## monoclinic Ba2Zn2PAsO in Cm, no. 8, Cu_Zn (site 2 of 2), 1-in-8 replacement
PBEsol results
substitution energy: 0.72 eV

## cubic Y2PdGa in Fm-3m, no. 225
PBEsol results
V/N: 21.5 Å³ per atom

## Nb6InS8 in P3, neutral S-on-Nb antisite (site 1 of 2), 30-atom cell
r²SCAN-L results
density of electronic states g(E) within roughly 0.4 eV on either side of the Fermi level: 0.333 states/eV per atom

## tetragonal Ni15In4Sn in P4/mmm, no. 123, Ga_In (site 2 of 2), x_Ga = 25%
PBEsol results
unit-cell parameter a: 3.661 Å
lattice parameter c: 18.17 Å
average nearest-neighbor distance at the 12-coordinate dopant site: 2.507 Å
per-atom volume change ΔV/V_0: -2.390 %